Task: estimate the AM05 result for SnSi7 [Pm].
Answer: lowest zone-center optical phonon frequency (negative if imaginary) -67.33 cm^-1

Task: estimate the rVV10 result for BaGeMoO6 [P312, no. 149].
Answer: electron effective mass 0.76 m_e

Q: What does DFT (PBE) give for HfTaO4 [R-3m, no. 166]?
A: The atomic volume is 11 Å³ per atom.

Task: estimate the EAM (force field) result for NiAgCu2 [R3m, no. 160].
Answer: atomic volume 13 Å³ per atom